Simulation summary

crystal  case  functional  remark  energy of the substitutional C above the most stable state of C there [eV]  energy of the interstitial C above the most stable state of C there [eV]
C diffusion along the Σ7 (0001) twist grain boundary in hcp Ru  -  PBEsol  the same calculation in r2SCAN missed its lab check  2.06  0.00
C GB diffusion in fcc Ir (along the Σ3(112)[1-10] STGB)  -  RPBE  the same calculation in r2SCAN missed its lab check  0.91  0.00
interfacial diffusion of C at the Ir(111)/α-Al2O3(0001) coincidence interface with Al termination  commensurate 3:1 interface supercell, rotated 30°, Al2O3 strained -1.1%/-1.1%  RPBE  the same calculation in r2SCAN missed its lab check; an idealized interface; the cell's two interfaces act on each other across the thin layer  0.04  0.00